1. Bi2Te3-type indium(III) telluride: DFT-LDA density of states within about 0.2 eV of the Fermi level 0.335 states/eV per atom
2. aluminum niobate in #18, (010) surface, d_slab = 4.9 Å: GW (G0W0@r²SCAN) computed band gap 5.60 eV
3. Nb4AuSiC2 in P-6m2, neutral C vacancy, 32-atom cell, from the pure elements: PET-MAD-S 1.6 (machine-learned potential) defect formation energy 2.28 eV
4. Eu2PBr in R-3m, (10-10) surface, 6.1 Å film: r²SCAN (remark: doubtful: it includes the strain energy of another functional's geometry) surface energy 0.82 J/m2
5. BiPd4P in #8: SCAN+rVV10 (remark: doubtful: it includes the strain energy of another functional's geometry) energy of mixing from Pd2P and Pd2Bi in the Cmc21 structure 7.621 meV/atom
6. HfSr2S4 in #55, (100) surface, d_slab = 10.9 Å: r²SCAN electron affinity 3.40 eV
7. AlTlI4 in #14, neutral vacancy on the iodine sublattice (site 2 of 4), simulation box of 24 atoms: GGA-PBEsol net spin moment of the cell 1 μB, largest spin moment on one atom 0.289 μB
8. Ba2Mg3Al in R-3m, neutral Ba-on-Mg antisite, 24-atom cell: r²SCAN density of states within about 0.4 eV of the Fermi level 0.741 states/eV per atom
9. Mo8Ta3 in #12, (001) surface, d_slab = 11.9 Å: r²SCAN work function 3.84 eV
10. L12 Rh3Ti, magnesium on the rhodium site, sublattice concentration 1/24: HISS density of states within about 0.4 eV of the Fermi level 0.514 states/eV per atom
11. YRh2Zn4 in P42/mnm, (100) surface, 14.7 Å film: SOGGA density of states within about 0.2 eV of the Fermi level 0.384 states/eV per atom
12. Ga4HgAs4S in #160: r²SCAN mean electron mass 0.05 m_e
13. ZnNiGd in #157, silver on the nickel site (9-fold site), sublattice concentration 1/9: HSE density of states within about 0.4 eV of the Fermi level 0.528 states/eV per atom, spin polarisation near the Fermi level 7.87 %, net spin moment of the cell 66.94 μB, largest spin moment on one atom 7.182 μB
14. Hf3S5Te in #156, chlorine on the sulfur site (site 3 of 5), sublattice concentration 1/20: HSE06+D3(BJ) density of states within about 0.4 eV of the Fermi level 0.210 states/eV per atom
15. Tl2SeI4 in I4/mmm, (101) surface, 11.7 Å film: TASK electron affinity 3.47 eV
16. Ag2Au5Pd2, slab cut parallel to the (001) plane, ~8 Å thick, indexed on the ordered crystal's axes, outermost Au replaced by Cu: optPBE-vdW computed band gap 0.00 eV
17. PtHf2Si2 in #127, (100) surface, d_slab = 6.3 Å: GGA-PBEsol computed band gap 0.22 eV
18. TaMoSe4 in Pm: r²SCAN+D3(BJ) volume 21.1 Å³/atom
19. RbSb in #19: r²SCAN+rVV10 computed band gap 0.84 eV; vs measured: band gap 0.88 eV
20. SnTaTi in #139, (001) surface, d_slab = 21.9 Å: rVV10 surface energy 0.97 J/m2
21. Cu4PtIr3 in #12, gold on the copper site (next to 6 Cu and 6 Ir), sublattice concentration 1/16: r²SCAN lattice constant a 7.445 Å, lattice constant b 7.521 Å, lattice constant c 5.317 Å, mean distance from the doped site to its 12 nearest neighbours 2.725 Å, change in volume per atom 1.169 %
22. CrMo2VN4 in #187, (11-20) surface, d_slab = 6.9 Å: mBEEF computed band gap 0.00 eV
23. titanium orthosilicate in #65, (010) surface, d_slab = 9.4 Å: GGA-PBEsol ionization energy 7.39 eV
24. Ca3PbH2 in Cmcm, (110) surface, 13.9 Å film: r²SCAN distance between the film's outermost nuclei 12.77 Å, shortest distance between two atoms 2.183 Å